[PBEsol + Landauer transport] Ru at the Σ27 (115)[1-10] symmetric tilt grain boundary in fcc Cu, substituting for Cu, 3.01 solute atoms per nm² (remark: the same calculation in r2SCAN missed its lab check on pure metals' clean boundaries; may depend on the cell's size; may not be converged): solute-induced increase in specific grain boundary resistance = 0.191 fΩ m², Sharvin-corrected specific resistance = 0.312 fΩ m², average reflection probability R = 26.1 %, ballistic Landauer conductance per unit area = 0.8365 ×10¹⁵ S/m²
[PBEsol + SOC + Landauer transport] Mo at the Σ9 (114)[1-10] symmetric tilt grain boundary in bcc W, substituting for W, 4.69 solute atoms per nm² (remark: the same calculation in r2SCAN missed its lab check on pure metals' clean boundaries; may not be converged): solute-induced increase in specific grain boundary resistance = -0.030 fΩ m², Sharvin-corrected specific resistance = 1.57 fΩ m², average reflection probability R = 55.9 %, ballistic Landauer conductance per unit area = 0.3559 ×10¹⁵ S/m²